First-principles data

[rev-vdW-DF2//r²SCAN+rVV10] β-Si3N4(0001) functionalized with 6.0 NH2 and 6.0 NH per square nanometer, reaction Ta-N-H* + Si2Cl6 → Ta-N-Si(SiCl3)Cl2* + HCl (next cycle's ligand exchange; following N-H* + TaCl5 → N-TaCl4* + HCl and then N-TaCl4* + NH3 → N-TaCl3(NH2)* + HCl and then N-TaCl3(NH2)* + NH3 → N-TaCl2(NH2)2* + HCl and then N-TaCl2(NH2)2* + NH3 → N-TaCl(NH2)3* + HCl and then N-TaCl(NH2)3* + NH3 → N-Ta(NH2)4* + HCl; the grafted Ta is bonded to one NH of the surface; SiCl3 = trichlorosilyl), in-plane supercell area of 1.50 nm² (remark: r2SCAN+rVV10 missed its lab check on barriers; a higher saddle may lie on the way; other bonds change too): reverse energy barrier from the product state before desorption = 1.01 eV, overall barrier height including desorption, max(Ej − Ei) over all states i and later states j = 1.11 eV
[HSE06-D3(BJ)//r²SCAN+rVV10 with a ωB97M-V cluster correction] Si(100)-(2×1) passivated with one F per dimer atom (two per dimer), etch step F(g) → F (on the site's own Si), with the surface's Ge-Si (the named bond) parted (the first reaction of F• near the Si-Ge back bond of (*Ge)2(*SiF)SiF; Ge in place of two of the site's Si neighbours), surface area of 1.18 nm² per cell (remark: r2SCAN+rVV10 missed its lab check on barriers; a barrierless path may exist; a lower path may exist; another bond may react more easily; its electronic state is in doubt; semilocal DFT tends to lower or remove radicals' barriers; the etchant has already bound at the start; the path was followed in a higher electronic state; the saddle covers only part of the step; the saddle may be that of another motion): reverse activation barrier, Ea,rev = 1.65 eV
[HSE06-D3(BJ)//r²SCAN+rVV10 with a CCSD(T) cluster correction] low-cristobalite SiO2(101) carrying 4.9 single (Q³) SiOH groups per 100 Å², reaction Ge-O-H* + ZnEt2 → Ge-O-ZnEt* + C2H6 (next cycle's ligand exchange; following O-H* + GeCl4 → O-GeCl3* + HCl and then O-GeCl3* + H2O → O-GeCl2(OH)* + HCl and then O-GeCl2(OH)* + H2O → O-GeCl(OH)2* + HCl and then O-GeCl(OH)2* + H2O → O-Ge(OH)3* + HCl; the grafted Ge is bonded to one O of the surface), in-plane supercell area of 1.63 nm² (remark: r2SCAN+rVV10 missed its lab check on barriers; other bonds change too): reverse energy barrier from the product state before desorption = 1.99 eV
[RPBE//r²SCAN+rVV10] hydroxylated anatase-phase TiO2 (001), terminal OH site density 4.7 per nm², reaction OH* + CF3COOH → O2CCF3* + H2O (surface group's replacement), A = 1.28 nm² per surface cell (remark: not checked against measurements; a higher saddle may lie on the way; the saddle covers only a later part of the step; the saddle covers only part of the step): energy barrier of the reverse surface reaction, from adsorbed products = -0.11 eV
[RPBE//r²SCAN+rVV10] hydrogen-terminated germanium (111) with one Ge-H bond per top-layer atom, etch step (*Ge)SiBr3 + HF(g) + H2O(g) → *GeH + H2O(g) + SiBr3F(g) (HF breaking the last Si-Ge back bond, with H2O as the proton's relay), simulation cell of 1.25 nm² (remark: r2SCAN+rVV10 missed its lab check on barriers; a higher saddle may lie on the way; the saddle covers only a later part of the step; the saddle covers only part of the step): backward activation energy Ea,b (adsorbed products as reference) = 2.43 eV
[ωB97M-V//r²SCAN+rVV10] GaN(0001), with three Cl for every four top Ga atoms, etch step *GaCl2 + HCl(g) → *GaCl2-Cl + H (on 1 N), where Cl is shared with Ga and Ga (HCl splitting its H-Cl bond), 1.05 nm² cell (remark: not checked against measurements; a higher saddle may lie on the way; a lower path may exist; the polar slab has an unscreened field; the saddle covers only a later part of the step; the saddle covers only part of the step): reverse activation barrier, Ea,rev = 1.15 eV
[r²SCAN] Si dangling bond with two Si and one O back bonds near the Si(001)/HfO2 interface, 0.4 Å into the Si from interface 1, the upper (001) face of Si against HfO2, total charge 0, reaction: Si-H → bare Si + H in a nearby bond (remark: one path at one site in one model; the products have a lower arrangement; the same calculation in HSE06 missed its lab check): reverse energy barrier = 0.13 eV, EFS − EIS = 2.60 eV
[r²SCAN+rVV10] fluorinated (-111) surface of monoclinic HfO2 with 18.3 F atoms per nm², ligand transfer F* + HBr → Br* + HF, which hands Br to a top Hf atom (originally bonded to 5 F and 3 O), surface area of 1.31 nm² per cell (remark: this method missed its lab check on barriers; a higher saddle may lie on the way; a lower path may exist; a surface atom is also pulled from its site; other bonds change too; the saddle covers only part of the step; the starting site has a lower form; the surface is metastable, as it has a lower form): transition-state energy relative to the adsorbed products = 0.60 eV
[HSE] defect-free O site near the interface of SiO2 on the Si(110) substrate, 0.7 Å into the amorphous SiO2 from interface 1, total charge +1, reaction: H in a bond of the channel → H on the interface's O (remark: one path at one site in one model; not checked against measurements): reverse energy barrier = 1.48 eV
[HSE] near-interfacial V_O in a stack of nitrided SiO2 on the polar basal planes of 4H-SiC, 0.4 Å into the amorphous SiO2 from interface 1, the Si face, (0001), of 4H-SiC against nitrided SiO2, total charge 0, reaction: Si-Si + NH3 → Si-NH2 + H-Si (remark: one path at one site in one model; an end point may not be fully relaxed; may include a change elsewhere in the stack; more than one step, with one saddle converged; not checked against measurements): reverse energy barrier = 1.26 eV